Fr2KScI6 in Fm-3m, on the lattice of Fr2KYI6 | HSE06+BSE | Eb^exc of the direct-exciton ground state: 1.480 eV | lowest bright exciton energy: 2.490 eV
YLaCN2O2 in #156, at p = 5 GPa | G0W0+BSE (remark: doubtful) | Eb^exc of the direct-exciton ground state: 0.785 eV | BSE refractive index at 589 nm: 2.109